Simulation summary

β-Si3N4(0001) with 6.0 NH2/nm² and 6.0 NH/nm², band of the symmetric N-H stretch of weakly hydrogen-bonded NH2 bonded to Si (one mode per cell) at the reacting site after the step N-H* + Hf(NEtMe)4 → N-Hf(NEtMe)3* + HNEtMe, 1.5 nm² surface cell | PBEsol (remark: not checked against measurements; the product may have lower forms; rough, from few k-points) | absolute IR intensity A per cell (E ∥ surface, both directions summed): 190 km/mol
α-cristobalite SiO2(101) surface with 4.9 single silanol groups per nm², band of the skeletal bend at CH bonded to two C and Zr (the lower in wavenumber of 2 such; 2 modes per cell) at the reacting site after the step O-SiMe3* + ZrCp(NMe2)3 → O-Zr(C5H5)(NMe2)2* + SiMe3(NMe2) (earlier: SiMe3(NMe2) binds at O-H and loses NMe2 as HNMe2), 1.6 nm² surface cell | rev-vdW-DF2 (remark: not checked against measurements; the product may have lower forms) | integrated IR absorption intensity per cell, polarised along the surface normal: 0.3 km/mol
AlN(10-10) slab with a single H adsorbed on every top-layer N and a single OH on every top-layer Al, band of the antisymmetric C-H stretch of CH3 bonded to N (the higher in wavenumber of 2 such; 5 modes per cell) at the reacting site after the step O-H* + Hf(NMe2)4 → O-Hf(NMe2)3* + HNMe2, 0.9 nm² surface cell | PBEsol (remark: not checked against measurements; the product may have lower forms) | integrated IR absorption intensity per cell, polarised along the surface normal: 17 km/mol
clean (111) surface of iridium, band of the antisymmetric Ti-N stretch of N bonded to two C, Ir and Ti (mixed with the skeletal bend at N bonded to two C, Ir and Ti; one mode per cell) at the reacting site after the step Ti(NMe2)4 → Ti(NMe2)3* + NMe2*, 1.0 nm² surface cell | rev-vdW-DF2 (remark: not checked against measurements; the product may have lower forms) | integrated IR absorption intensity per cell, polarised along the surface normal: 0.1 km/mol